Simulation summary

HISS gives an O vacancy with added 2 H near the interface of amorphous Al2O3 on amorphous SiO2 (0.5 Å into the amorphous SiO2 from interface 1) (remark: one site in one model; a metastable level in HSE06; includes a wider rearrangement of the stack; the same calculation in HSE06 missed its lab check) a thermodynamic charge-state transition energy (-1/-2) measured from the valence band top of amorphous Al2O3 of 5.15 eV.